First-principles data

r2SCAN+rVV10 gives the reaction Al-N-H* + SiH2Cl2 → Al-N-SiH2Cl* + HCl (next cycle's ligand exchange; following N-H* + AlMe3 → N-AlMe2* + CH4 and then N-AlMe2* + NH3 → N-AlMe(NH2)* + CH4 and then N-AlMe(NH2)* + NH3 → N-Al(NH2)2* + CH4; the grafted Al is bonded to one N and two NH2 of the surface) on β-Si₃N₄(0001) terminated with 6.0 NH₂ and 6.0 NH groups per nm² (A_cell = 1.50 nm²) a newly formed Si–N bond distance in the final state of 1.68 Å.

r2SCAN+rVV10 predicts that the reaction SiH2Cl2(g) → SiH2Cl* + Cl* (dissociative adsorption; SiH2Cl goes to the N rest atom and Cl to the Al adatom) at an adatom and the nearest rest atom (bare Al and bare N) on clean AlN(000-1)-2×2 with Al adatoms (1.00 nm² cell) has a new Si-N bond length in the product of 1.71 Å and a new Cl-Al bond length in the product of 2.12 Å.